First-principles data

crystal, space group, method, calculated band-gap energy (incl. SOC) [eV]
Ir2TaGa, P4/mmm, r2SCAN, 0.00
La2Ir3AgSb4, P-4m2, r2SCAN, 0.00
Sr2Ca6Au, Fm-3m, r2SCAN, 0.00
K2U2ZrS6, C2/m, r²SCAN+rVV10, 0.00
YCuSn2, P4/nmm, r2SCAN, 0.00
AgTi4Te8, F-43m, r²SCAN+rVV10, 0.00
PtAsSe4, C2/m, r²SCAN+rVV10, 0.00
Ca6PdPt2, Immm, r2SCAN, 0.00
YHfSn, P4/nmm, r2SCAN, 0.00
La2ScPt3Si4, P-4m2, r2SCAN, 0.00
Hf3Mn3Ge2Si, P-62m, r2SCAN, 0.00
Bi3AuSe2, P-3m1, HSE06, 0.00